crystal  functional  remark  result
Cp adsorbed on Ru(10-11)  optB88-vdW//rev-vdW-DF2  the same calculation in rev-vdW-DF2 missed its lab check  E_form using CH4 gas and H2 gas as references 3.47 eV
SiFCH3 adsorbed on Ni/Si-terminated NiSi(010) (axes b < a < c)  r2SCAN+rVV10//rev-vdW-DF2  the same calculation in rev-vdW-DF2 missed its lab check  reaction energy of formation from gaseous CH4, SiH4, HF and H2 -2.16 eV